Relaxed structures from a DFT study of Cu on Ga's site at the Ga core of the Lomer edge dislocation in GaP (F-43m)

They can include metastable forms and reference structures, such as a clean host or a free molecule. Learned potentials proposed many of the starting structures, and made any amorphous part.

The defect in the dipole's cell (CuGa279P280, charge +2), relaxed in r2SCAN:
560
Lattice="19.1433 -19.3605 -1.9294 19.1434 19.3605 1.9258 0 0 15.4207" pbc="T T T"
Ga 19.178 -17.298 -0.001
P 17.373 -15.868 -0.003
P 21.196 -15.914 -0.004
Ga 19.66 -11.768 -0.005
Ga 23.501 -11.801 -0.007
Ga 15.915 -11.676 -0.003
Ga 12.152 -11.517 -0.001
P 21.597 -10.388 -0.006
P 25.492 -10.445 -0.004
P 10.209 -10.267 -0.001
P 14.081 -10.268 -0.002
P 17.82 -10.333 -0.005
Ga 8.266 -6.477 0.009
Ga 12.149 -6.464 0.01
Ga 15.867 -6.303 -0.006
Ga 19.592 -6.222 -0.002
Ga 23.447 -6.203 -0.003
Ga 27.377 -6.117 -0.003
Ga 31.322 -6.117 -0.003
P 10.201 -5.255 0.032
P 6.458 -5.048 0.002
P 13.933 -5.009 -0.006
P 17.65 -4.837 -0.003
P 21.462 -4.823 -0.002
P 25.35 -4.765 -0.003
P 33.349 -4.766 -0.003
P 29.35 -4.65 -0.003
Ga 8.435 -1.418 -0.005
Ga 11.986 -1.422 0.05
Ga 5.259 -0.813 -0.001
Ga 15.165 -0.806 0.002
Ga 1.464 -0.717 -0.001
Ga 18.955 -0.715 -0.001
Ga 22.83 -0.67 -0.002
Ga 35.875 -0.669 -0.004
Ga 26.782 -0.576 -0.003
Ga 31.923 -0.575 -0.003
P 18.793 -18.643 1.925
Ga 17.59 -14.508 1.925
Ga 21.402 -14.544 1.926
P 23.412 -13.196 1.923
P 19.546 -13.134 1.925
P 15.842 -12.998 1.926
Ga 10.21 -8.987 1.929
Ga 14.083 -8.989 1.932
Ga 17.825 -8.996 1.924
Ga 21.603 -8.998 1.924
Ga 25.484 -9.013 1.925
Ga 29.35 -9.016 1.925
P 8.262 -7.74 1.94
P 12.15 -7.732 1.939
P 15.943 -7.621 1.924
P 19.69 -7.591 1.925
P 23.528 -7.607 1.925
P 27.416 -7.553 1.925
Ga 10.216 -3.957 1.916
Ga 6.538 -3.753 1.935
Ga 17.48 -3.494 1.932
Ga 21.287 -3.452 1.927
Ga 25.222 -3.369 1.925
Ga 33.48 -3.37 1.924
Ga 29.35 -3.22 1.925
P 4.919 -2.133 1.938
P 15.503 -2.13 1.941
P 19.283 -2.062 1.929
P 23.141 -2.03 1.926
P 35.563 -2.03 1.924
P 27.151 -1.926 1.925
P 31.553 -1.925 1.924
Ga 3.901 2.027 1.936
Ga 16.524 2.025 1.937
Ga 20.385 2.059 1.927
Ga 24.173 2.115 1.926
Ga 34.534 2.118 1.924
Ga 27.703 2.571 1.925
Ga 31.005 2.572 1.925
P 10.214 3.022 1.937
P 6.013 3.34 1.924
P 14.416 3.347 1.931
P 18.37 3.446 1.928
P 22.19 3.489 1.925
P 25.758 3.765 1.924
P 32.949 3.768 1.925
P 29.354 4.117 1.925
Ga 8.271 7.44 1.928
Ga 12.146 7.439 1.93
Ga 16.062 7.564 1.928
Ga 19.897 7.585 1.926
Ga 23.644 7.677 1.924
Ga 27.411 7.841 1.925
P 10.208 8.899 1.927
P 14.067 8.915 1.927
P 17.965 8.974 1.927
P 21.736 9.017 1.924
P 25.477 9.085 1.925
Ga 23.667 13.028 1.925
Ga 19.957 13.131 1.925
Ga 16.106 13.155 1.926
P 18.092 14.535 1.925
P 21.9 14.514 1.925
Ga 13.883 -3.75 1.952
P 8.472 -2.479 1.995
P 11.953 -2.481 2.045
Ga 7.903 1.875 1.972
Ga 12.542 1.869 1.973
Ga 19.175 -17.298 3.853
P 17.371 -15.867 3.853
P 21.19 -15.913 3.853
Ga 19.659 -11.766 3.855
Ga 23.5 -11.8 3.855
Ga 15.92 -11.68 3.856
Ga 12.152 -11.518 3.855
P 21.596 -10.387 3.854
P 25.491 -10.444 3.853
P 10.209 -10.27 3.857
P 14.086 -10.275 3.858
P 17.819 -10.33 3.857
Ga 8.289 -6.442 3.857
Ga 12.127 -6.436 3.859
Ga 15.885 -6.322 3.861
Ga 19.599 -6.225 3.855
Ga 23.45 -6.204 3.853
Ga 27.378 -6.117 3.852
Ga 31.322 -6.117 3.852
P 10.205 -5.185 3.864
P 6.457 -5.045 3.861
P 13.958 -5.041 3.878
P 17.659 -4.844 3.86
P 21.467 -4.824 3.855
P 25.353 -4.765 3.853
P 33.349 -4.766 3.852
P 29.351 -4.65 3.852
Ga 9.002 -1.144 3.896
Ga 11.417 -1.142 3.922
Ga 5.316 -0.78 3.865
Ga 15.104 -0.784 3.869
Ga 1.467 -0.711 3.856
Ga 18.949 -0.713 3.857
Ga 22.83 -0.67 3.854
Ga 35.873 -0.668 3.852
Ga 26.782 -0.576 3.853
Ga 31.922 -0.575 3.852
P 7.421 0.53 3.862
P 12.999 0.531 3.871
P 3.522 0.675 3.855
P 16.896 0.675 3.858
P 20.769 0.715 3.854
P 24.656 0.784 3.853
P 34.05 0.787 3.851
P 28.233 1.292 3.852
P 30.474 1.293 3.853
Ga 10.21 4.491 3.87
Ga 6.162 4.734 3.855
Ga 14.261 4.734 3.861
Ga 18.158 4.812 3.856
Ga 21.971 4.846 3.853
Ga 25.659 5.084 3.852
Ga 33.048 5.088 3.852
Ga 29.354 5.361 3.852
P 8.25 5.991 3.856
P 12.169 5.991 3.857
P 16.151 6.168 3.855
P 20.014 6.22 3.853
P 23.719 6.356 3.851
P 27.419 6.563 3.852
P 31.288 6.566 3.852
Ga 14.072 10.347 3.854
Ga 17.955 10.362 3.854
Ga 21.725 10.352 3.852
Ga 25.475 10.363 3.858
P 23.607 11.721 3.853
P 12.141 11.808 3.854
P 16.029 11.753 3.854
P 19.867 11.768 3.853
Ga 18.271 15.907 3.853
Ga 22.079 15.864 3.856
P 20.279 17.298 3.853
P 18.794 -18.643 5.781
Ga 17.592 -14.51 5.783
Ga 21.405 -14.547 5.782
P 23.417 -13.201 5.784
P 19.549 -13.136 5.783
P 15.843 -13 5.785
Ga 10.21 -8.981 5.783
Ga 14.079 -8.982 5.782
Ga 17.822 -8.992 5.79
Ga 21.6 -8.995 5.782
Ga 25.484 -9.012 5.78
Ga 29.35 -9.016 5.78
P 8.265 -7.734 5.776
P 12.148 -7.725 5.781
P 15.94 -7.617 5.799
P 19.688 -7.589 5.785
P 23.527 -7.606 5.781
P 27.416 -7.553 5.78
Ga 10.207 -3.891 5.782
Ga 6.561 -3.72 5.778
Ga 13.846 -3.712 5.794
Ga 17.469 -3.483 5.785
Ga 21.284 -3.45 5.782
Ga 25.221 -3.368 5.78
Ga 33.479 -3.369 5.78
Ga 29.35 -3.219 5.78
P 8.446 -2.446 5.767
P 11.96 -2.439 5.789
P 4.915 -2.127 5.783
P 15.498 -2.125 5.789
P 19.281 -2.061 5.784
P 23.141 -2.03 5.782
P 35.561 -2.029 5.779
P 27.151 -1.926 5.78
P 31.552 -1.925 5.78
Ga 7.872 1.864 5.788
Ga 12.558 1.86 5.798
Ga 3.892 2.026 5.783
Ga 16.528 2.024 5.787
Ga 20.386 2.059 5.783
Ga 24.174 2.115 5.781
Ga 34.532 2.118 5.779
Ga 27.703 2.571 5.78
Ga 31.004 2.572 5.78
P 10.21 3.007 5.784
P 5.997 3.343 5.78
P 14.425 3.347 5.784
P 18.372 3.445 5.782
P 22.191 3.489 5.781
P 25.758 3.765 5.78
P 32.948 3.769 5.78
P 29.353 4.118 5.78
Ga 8.27 7.44 5.783
Ga 12.147 7.439 5.784
Ga 16.063 7.565 5.782
Ga 19.897 7.585 5.781
Ga 23.64 7.672 5.781
Ga 27.412 7.839 5.781
P 10.208 8.899 5.782
P 14.068 8.917 5.781
P 17.965 8.975 5.781
P 21.736 9.017 5.78
P 25.473 9.076 5.782
Ga 23.672 13.034 5.778
Ga 19.958 13.133 5.781
Ga 16.107 13.155 5.781
P 18.091 14.535 5.781
P 21.899 14.515 5.783
Ga 9.007 -1.15 7.648
Ga 19.184 -17.299 7.707
P 17.377 -15.87 7.71
P 21.204 -15.92 7.71
Ga 19.659 -11.767 7.711
Ga 23.5 -11.798 7.708
Ga 15.914 -11.675 7.711
Ga 12.151 -11.516 7.71
P 21.596 -10.386 7.71
P 25.492 -10.444 7.707
P 10.209 -10.267 7.71
P 14.081 -10.267 7.712
P 17.819 -10.332 7.716
Ga 8.28 -6.449 7.699
Ga 12.132 -6.434 7.702
Ga 15.853 -6.288 7.726
Ga 19.587 -6.217 7.712
Ga 23.445 -6.201 7.709
Ga 27.376 -6.116 7.708
Ga 31.322 -6.117 7.708
P 10.2 -5.214 7.675
P 6.456 -5.042 7.695
P 13.927 -4.994 7.737
P 17.646 -4.833 7.715
P 21.46 -4.822 7.71
P 25.35 -4.765 7.708
P 33.349 -4.765 7.707
P 29.35 -4.65 7.708
Ga 11.419 -1.17 7.688
Ga 5.325 -0.777 7.702
Ga 15.086 -0.775 7.711
Ga 1.471 -0.71 7.708
Ga 18.94 -0.709 7.711
Ga 22.827 -0.669 7.709
Ga 35.875 -0.668 7.706
Ga 26.781 -0.575 7.708
Ga 31.923 -0.575 7.707
P 7.426 0.53 7.704
P 12.987 0.526 7.708
P 3.525 0.675 7.708
P 16.89 0.676 7.711
P 20.765 0.714 7.71
P 24.655 0.784 7.709
P 34.051 0.787 7.707
P 28.233 1.292 7.708
P 30.474 1.293 7.708
Ga 10.213 4.488 7.706
Ga 6.168 4.723 7.713
Ga 14.264 4.734 7.711
Ga 18.158 4.812 7.71
Ga 21.971 4.845 7.71
Ga 25.659 5.084 7.708
Ga 33.049 5.087 7.709
Ga 29.354 5.36 7.708
P 8.252 5.99 7.708
P 12.171 5.991 7.707
P 16.153 6.169 7.708
P 20.014 6.219 7.708
P 23.719 6.355 7.71
P 27.419 6.562 7.709
P 31.288 6.565 7.709
Ga 14.073 10.347 7.709
Ga 17.955 10.362 7.709
Ga 21.726 10.354 7.707
Ga 25.478 10.369 7.704
P 23.608 11.723 7.704
P 12.142 11.808 7.709
P 16.029 11.753 7.709
P 19.867 11.767 7.709
Ga 18.27 15.909 7.708
Ga 22.084 15.875 7.708
P 20.275 17.299 7.708
P 8.456 -2.497 9.524
P 18.817 -18.646 9.635
Ga 17.593 -14.509 9.636
Ga 21.408 -14.546 9.634
P 23.418 -13.201 9.635
P 19.55 -13.138 9.637
P 15.842 -12.999 9.638
Ga 10.209 -8.979 9.635
Ga 14.072 -8.976 9.638
Ga 17.817 -8.987 9.642
Ga 21.598 -8.994 9.636
Ga 25.483 -9.012 9.635
Ga 29.35 -9.017 9.634
P 8.268 -7.724 9.632
P 12.142 -7.715 9.634
P 15.933 -7.611 9.647
P 19.685 -7.587 9.638
P 23.526 -7.605 9.636
P 27.415 -7.553 9.635
Ga 10.214 -3.948 9.591
Ga 6.535 -3.741 9.622
Ga 17.439 -3.471 9.638
Ga 21.272 -3.446 9.637
Ga 25.216 -3.368 9.636
Ga 33.48 -3.369 9.635
Ga 29.348 -3.219 9.635
P 11.835 -2.375 9.634
P 4.919 -2.126 9.629
P 15.466 -2.105 9.645
P 19.264 -2.059 9.638
P 23.133 -2.03 9.636
P 35.564 -2.029 9.634
P 27.148 -1.926 9.636
P 31.553 -1.925 9.635
Ga 12.57 1.833 9.648
Ga 7.934 1.861 9.612
Ga 3.914 2.024 9.63
Ga 16.52 2.027 9.637
Ga 20.384 2.059 9.637
Ga 24.173 2.115 9.637
Ga 34.537 2.118 9.634
Ga 27.704 2.57 9.636
Ga 31.006 2.572 9.635
P 10.226 3.018 9.625
P 6.028 3.322 9.642
P 14.42 3.347 9.632
P 18.37 3.444 9.637
P 22.19 3.488 9.637
P 25.759 3.765 9.636
P 32.95 3.767 9.636
P 29.354 4.116 9.636
Ga 8.271 7.44 9.633
Ga 12.147 7.437 9.634
Ga 16.062 7.561 9.637
Ga 19.897 7.584 9.636
Ga 23.645 7.678 9.635
Ga 27.412 7.842 9.635
P 10.209 8.899 9.636
P 14.068 8.915 9.636
P 17.964 8.973 9.637
P 21.736 9.017 9.633
P 25.478 9.086 9.635
Ga 23.674 13.037 9.63
Ga 19.959 13.135 9.635
Ga 16.107 13.156 9.637
P 18.092 14.536 9.636
P 21.9 14.517 9.633
Ga 13.764 -3.638 9.651
P 6.45 -5.058 11.541
Ga 8.962 -1.402 11.479
P 7.598 0.489 11.549
Ga 10.212 4.493 11.548
Ga 19.187 -17.299 11.562
P 17.379 -15.87 11.563
P 21.209 -15.92 11.56
Ga 19.66 -11.767 11.563
Ga 23.501 -11.799 11.561
Ga 15.915 -11.676 11.564
Ga 12.15 -11.516 11.564
P 21.596 -10.387 11.563
P 25.492 -10.445 11.562
P 10.208 -10.265 11.563
P 14.08 -10.269 11.563
P 17.819 -10.332 11.565
Ga 8.292 -6.447 11.561
Ga 12.123 -6.43 11.559
Ga 15.848 -6.284 11.568
Ga 19.584 -6.217 11.564
Ga 23.444 -6.201 11.563
Ga 27.375 -6.116 11.563
Ga 31.321 -6.117 11.562
P 10.199 -5.182 11.552
P 13.916 -4.986 11.562
P 17.642 -4.832 11.562
P 21.457 -4.821 11.563
P 25.348 -4.765 11.563
P 33.349 -4.766 11.562
P 29.349 -4.65 11.562
Cu 11.654 -1.306 11.556
Ga 5.374 -0.806 11.551
Ga 1.496 -0.715 11.562
Ga 15.048 -0.744 11.557
Ga 18.932 -0.706 11.564
Ga 22.824 -0.668 11.564
Ga 35.885 -0.669 11.561
Ga 26.78 -0.576 11.563
Ga 31.927 -0.575 11.562
P 12.92 0.503 11.552
P 3.582 0.668 11.561
P 16.879 0.677 11.565
P 20.761 0.714 11.564
P 24.653 0.783 11.564
P 34.059 0.786 11.562
P 28.235 1.291 11.563
P 30.476 1.293 11.563
Ga 6.172 4.729 11.557
Ga 14.26 4.725 11.561
Ga 18.158 4.811 11.563
Ga 21.971 4.847 11.563
Ga 25.659 5.085 11.563
Ga 33.049 5.087 11.563
Ga 29.354 5.361 11.563
P 8.254 5.993 11.561
P 12.171 5.99 11.562
P 16.15 6.164 11.565
P 20.014 6.219 11.564
P 23.72 6.357 11.562
P 27.419 6.564 11.563
P 31.288 6.565 11.563
Ga 14.072 10.345 11.564
Ga 17.954 10.361 11.564
Ga 21.725 10.352 11.56
Ga 25.482 10.374 11.562
P 23.606 11.721 11.554
P 12.141 11.807 11.564
P 16.028 11.752 11.564
P 19.866 11.766 11.562
Ga 18.273 15.909 11.563
Ga 22.084 15.871 11.561
P 20.281 17.3 11.562
P 8.472 -2.562 13.449
Ga 12.559 1.841 13.433
Ga 7.961 1.878 13.447
P 18.797 -18.642 13.49
Ga 17.593 -14.509 13.49
Ga 21.409 -14.548 13.487
P 23.422 -13.205 13.485
P 19.551 -13.139 13.489
P 15.843 -12.999 13.491
Ga 10.21 -8.983 13.492
Ga 14.075 -8.98 13.489
Ga 17.819 -8.989 13.49
Ga 21.599 -8.995 13.489
Ga 25.484 -9.012 13.49
Ga 29.35 -9.017 13.49
P 8.266 -7.73 13.488
P 12.143 -7.718 13.486
P 15.935 -7.614 13.488
P 19.686 -7.587 13.49
P 23.526 -7.606 13.49
P 27.415 -7.553 13.49
Ga 10.232 -4.017 13.541
Ga 6.504 -3.786 13.471
Ga 13.795 -3.682 13.49
Ga 17.449 -3.482 13.489
Ga 21.275 -3.449 13.491
Ga 25.217 -3.369 13.49
Ga 33.48 -3.369 13.489
Ga 29.349 -3.22 13.49
P 11.827 -2.408 13.454
P 4.921 -2.136 13.479
P 15.468 -2.115 13.475
P 19.265 -2.061 13.49
P 23.133 -2.031 13.491
P 35.565 -2.029 13.489
P 27.148 -1.927 13.49
P 31.553 -1.925 13.49
Ga 3.923 2.026 13.481
Ga 16.518 2.029 13.483
Ga 20.384 2.06 13.49
Ga 24.173 2.115 13.491
Ga 34.538 2.118 13.489
Ga 27.704 2.571 13.49
Ga 31.006 2.572 13.491
P 10.232 3.033 13.49
P 6.041 3.323 13.478
P 14.414 3.347 13.499
P 18.369 3.445 13.493
P 22.19 3.489 13.491
P 25.759 3.765 13.49
P 32.951 3.767 13.49
P 29.355 4.117 13.49
Ga 8.273 7.44 13.489
Ga 12.146 7.436 13.49
Ga 16.061 7.56 13.492
Ga 19.897 7.585 13.491
Ga 23.643 7.677 13.489
Ga 27.412 7.842 13.49
P 10.209 8.899 13.491
P 14.067 8.914 13.492
P 17.964 8.972 13.492
P 21.736 9.018 13.49
P 25.477 9.084 13.488
Ga 23.663 13.023 13.483
Ga 19.955 13.13 13.489
Ga 16.105 13.154 13.491
P 18.091 14.534 13.49
P 21.897 14.512 13.485
P 7.44 0.594 15.41
P 13.01 0.585 15.43
P 3.522 0.689 15.417
P 16.908 0.691 15.421
P 20.77 0.716 15.419
P 24.656 0.784 15.419
P 34.052 0.787 15.417
P 28.234 1.292 15.418
P 30.474 1.293 15.418
Ga 10.215 4.496 15.422
Ga 6.177 4.723 15.411
Ga 14.259 4.734 15.421
Ga 18.157 4.812 15.42
Ga 21.971 4.847 15.418
Ga 25.659 5.085 15.417
Ga 33.049 5.087 15.417
Ga 29.354 5.361 15.418
P 8.255 5.992 15.42
P 12.17 5.993 15.422
P 16.15 6.167 15.422
P 20.013 6.219 15.419
P 23.72 6.357 15.417
P 27.419 6.564 15.417
P 31.288 6.566 15.417
Ga 14.071 10.345 15.419
Ga 17.954 10.36 15.419
Ga 21.725 10.352 15.418
Ga 25.479 10.369 15.415
P 23.608 11.723 15.416
P 12.141 11.807 15.419
P 16.028 11.752 15.419
P 19.866 11.766 15.418
Ga 18.272 15.906 15.417
Ga 22.076 15.859 15.413
P 20.282 17.299 15.415
